Simulation summary

[MACE-MPA-0 (machine-learned potential)] ScGaAl2N4 (Pm): lowest optical phonon frequency at Γ (imaginary shown as negative) = 132.3 cm^-1
[PET-MAD-S 1.6 (machine-learned potential)] ordered Cs0.5K0.5F (P4/mmm): elastic stiffness coefficient c44 = 6.29 GPa, polycrystalline Poisson's ratio ν (Hill average) = 0.307, speed of sound (longitudinal, polycrystalline) = 3.319 km/s, vt (polycrystal) = 1.752 km/s, elastic Debye temperature θD = 203.2 K
[DFT (LDA)] ordered Si0.5Ge0.5 (R-3m), fixed SiSn cell: DOS within ~0.2 eV of EF = 0.025 states/eV per atom, Hill shear modulus = 42.33 GPa, Hill-averaged Young's modulus = 80.32 GPa, elastic stiffness coefficient c11 = 87.16 GPa, elastic stiffness coefficient c12 = -0.89 GPa, elastic stiffness coefficient c13 = -7.68 GPa
[DFT (PBE)] SnWO5 (I4mm), P = 3 GPa: average volume per atom = 18 Å³ per atom